Computed values

| compound | space group | functional | result |
|---|---|---|---|
| PuIBrF | R3m | r2SCAN+rVV10 | electron mass (in the ab plane) 14 m_e |
| GaCuI4 | I-4 | r2SCAN+rVV10 | electron mass (in the ab plane) 0.78 m_e; electron mass (along c) 1.2 m_e |
| NiMn5(PO4)6 | R3 | r2SCAN+U | electron mass (in the ab plane) 1.2 m_e; electron mass (along c) 1.2 m_e |
| K3CmO3 | Imma | r2SCAN | electron mass (along c) 0.50 m_e; electron mass (along b) 0.60 m_e; electron mass (along a) 0.60 m_e |
| C19H14O3 | P-1 | r2SCAN+rVV10 | electron mass (at 16° from [1−10]) 2.7 m_e; electron mass (at 18° from [110]) 5.3 m_e; electron mass (at 11° from the normal to the ab plane) 12 m_e |
| C7H9NOS | P21/c | r2SCAN+rVV10 | electron mass (along a) 1.4 m_e; electron mass (normal to the ab plane) 7.1 m_e; electron mass (along b) 11 m_e |
| AlCaSr2O4F | Fmmm | r2SCAN | electron mass (along a) 0.44 m_e; electron mass (along b) 0.44 m_e; electron mass (along c) 0.45 m_e |
| SnULi2Se4 | P2/m | r2SCAN | electron mass (along b) 2.7 m_e; electron mass (at 2° from c) 2.8 m_e; electron mass (at 2° from the normal to the bc plane) 37 m_e |